[scalar-relativistic r2SCAN] an isolated pair of neutral Al and La atoms, lowest electronic state found, relative to the separate atoms (remark: not checked against measurements; r2SCAN's free La atom has a configuration that isn't the lowest in CCSD(T)): V(r = 1.5 Å) = 21.13 eV, V(r = 1.6 Å) = 13.82 eV, V(r = 1.8 Å) = 5.444 eV, V(r = 2 Å) = 1.524 eV, V(r = 2.2 Å) = -0.256 eV, V(r = 2.4 Å) = -1.139 eV